DFT results

| compound | space group | theory | remark | result |
|---|---|---|---|---|
| Ba$_{2}$AlSiP | P2$_{1}$/m | rSCAN | - | electron band mass 0.41 m_0 |
| In$_{7}$Sn$_{5}$ | Pmm2 | r2SCAN | doubtful | N(E) within ~0.4 eV of E$_{F}$ 0.427 states/eV per atom |